At the PBEsol level, FePdNi in No. 44 shows a lattice constant a of 2.627 Å, a unit-cell edge length b of 3.501 Å, a unit-cell edge length c of 7.978 Å, a theoretical density of 9.999 g/cm^3, a mean nearest-neighbor separation of 2.527 Å and a shortest nearest-neighbor distance of 2.495 Å. At the PBE level, GaAlPSb in No. 156 shows a lattice constant a of 4.121 Å, a unit-cell edge length c of 6.822 Å, a theoretical density of 4.129 g/cm^3, a mean nearest-neighbor separation of 2.468 Å and a mean interatomic distance between phosphorus and its 4 nearest neighbouring atoms of 2.455 Å. At the PBE level, Ga3AlO6 in No. 8 shows a lattice constant a of 12.31 Å, a unit-cell edge length b of 3.040 Å, a unit-cell edge length c of 5.838 Å, a theoretical density of 5.204 g/cm^3, a mean nearest-neighbor separation of 1.878 Å and a conventional-cell β of 104.0 deg. According to rev-vdW-DF2, WMoSe4 in P-3m1 has a lattice constant a of 3.303 Å and a unit-cell edge length c of 26.11 Å.